Calculated properties

| Crystal | Case | Functional | Remark | Fermi contact term of the ¹¹⁹Sn hyperfine interaction [MHz] | Anisotropic ¹¹⁹Sn hyperfine coupling constant b (A∥ = a + 2b) [MHz] |
|---|---|---|---|---|---|
| tetragonal rutile SnO2 | substitutional osmium impurity at the tin site, charge +3, spin 1/2, about D2h symmetry, nucleus: Sn with 6 O at 2.03 to 2.23 Å, 3.8 Å from the atom with the most spin, mean of 4 alike | DD-PBE0 on HSE06 geometries | the isotropic part lacks core polarization | -15.4 | -3.53 |